Computed values

formula & system & functional & shortest nonbonded distance from F of the adsorbed species to Sn of the substrate surface [Å] & largest Δd(F-F) on adsorption [Å] \\
\hline
F2 adsorbed on fluorinated rutile SnO2(110), with 4.7 terminal F and 4.7 bridging F per nm² & coverage 0.78 per nm², intact & r2SCAN+rVV10 & 3.49 & 0.005 \\